DFT results

## Si on Ga's site with added H near the interface of Al2SiO5 on GaN(0001), 3.5 Å into the GaN from interface 1, the Ga face, (0001), of GaN against Al2SiO5
HSE06 results
remark: one site in one model; one charge is only metastable; the passivant doesn't stay bonded at the defect; this method missed its lab check
trap energy E$_{T}$ − E$_{V}$ for the +2/+1 transition, with respect to the GaN valence band: 3.53 eV

## interstitial hydrogen close to the interface between SiO$_{2}$ and GaN(1-100), 4.6 Å into the amorphous SiO2 from interface 1, bonded to 1 O at charge +1, bonded to 1 Si at charge -1
HSE06 results
remark: one site in one model; one charge is only metastable; its depth differs with its charge; this method missed its lab check
trap energy E$_{T}$ − E$_{V}$ for the +1/0 transition, with respect to the GaN valence band: 4.48 eV
energy from the +1/0 defect transition level up to the GaN CBM: -1.27 eV
trap energy E$_{T}$ − E$_{V}$ for the +1/0 transition, with respect to the a-SiO$_{2}$ valence band: 5.52 eV
depth of the (+1/0) defect level below the conduction band edge of amorphous SiO$_{2}$: 1.95 eV
trap energy E$_{T}$ − E$_{V}$ for the +1/-1 transition, with respect to the GaN valence band: 3.58 eV
energy from the +1/-1 defect transition level up to the GaN CBM: -0.37 eV

## nitrogen vacancy near the HfO$_{2}$/GaN(0001) interface, 6.2 Å into the GaN from interface 2, the N face, (000-1), of GaN against HfO2, at a site bonded to 4 Ga
r2SCAN results
remark: one site in one model; one charge is only metastable; the same calculation in HSE06 missed its lab check
trap energy E$_{T}$ − E$_{V}$ for the +2/+1 transition, with respect to the GaN valence band: -0.01 eV
trap energy E$_{T}$ − E$_{V}$ for the +1/0 transition, with respect to the GaN valence band: 2.42 eV
trap energy E$_{T}$ − E$_{V}$ for the 0/-1 transition, with respect to the GaN valence band: 2.51 eV